Calculated properties

Crystal	Symmetry	Case	Theory	Theoretical largest eigenvalue gap in the neighborhood of the Fermi level [eV]	Theoretical occupied-unoccupied gap [eV]
ordered Si₀.₅Ge₀.₂₅Sn₀.₂₅	I2₁2₁2₁	point defect Sn_Si× (next to 2 Ge and 2 Si), 32-atom cell	revPBE0	1.469	1.469